Within AM05, FeGa2MnNi4 [P4/mmm] (+3% uniaxial strain along [001], other dimensions held) (remark: doubtful: the result may owe much to the strain of another method's geometry) is found to have an electronic DOS in a window of about ±0.2 eV centered on the Fermi energy of 0.877 states/eV per atom.

Within r²SCAN, Fe5Pt4Pd [Pmmm] (at 12 GPa) is found to have an electronic DOS in a window of about ±0.2 eV centered on the Fermi energy of 0.542 states/eV per atom, a degree of spin polarisation around E_F of -51.81 % and a largest atomic spin magnetic moment of 3.280 Bohr magnetons.

gadolinium dicarbide [C2/c] was studied in r2SCAN+SOC, where its electronic DOS in a window of about ±0.2 eV centered on the Fermi energy equals 0.265 states/eV per atom, its largest atomic spin magnetic moment equals 6.724 Bohr magnetons and its highest atom-resolved orbital moment m_L in absolute value equals 0.002 Bohr magnetons.

Pt4Cu3Al [I4/mmm] was studied in LDA (VWN), where its electronic DOS in a window of about ±0.2 eV centered on the Fermi energy equals 0.391 states/eV per atom.

Ga3Te2Se2 [C2/m] was studied in r²SCAN, where its electronic DOS in a window of about ±0.2 eV centered on the Fermi energy equals 0.214 states/eV per atom, its isotropic shear modulus μ (Hill approximation) equals 22.05 GPa, its Hill-averaged Young's modulus equals 56.93 GPa, its Poisson's ratio (Hill) equals 0.291, its polycrystalline longitudinal elastic wave velocity v_l equals 3.504 km s⁻¹ and its polycrystalline shear wave velocity equals 1.902 km s⁻¹.

Within HLE17, Co3Ge3PdSi [Cm] is found to have an electronic DOS in a window of about ±0.2 eV centered on the Fermi energy of 0.580 states/eV per atom.

A15 V3Pt [Pm-3n] (at 3 GPa) was studied in GGA-PBEsol, where its electronic DOS in a window of about ±0.2 eV centered on the Fermi energy equals 1.404 states/eV per atom.

Within GGA-PBEsol, manganese tetraboride [Pnnm] (-1.5% uniaxial strain along [001]) is found to have an electronic DOS in a window of about ±0.2 eV centered on the Fermi energy of 0.214 states/eV per atom, a degree of spin polarisation around E_F of -5.22 %, a largest atomic spin magnetic moment of 0.531 Bohr magnetons, a strain energy of 2.419 meV per atom and an axial stress under uniaxial loading (tensile positive) of -6.922 GPa.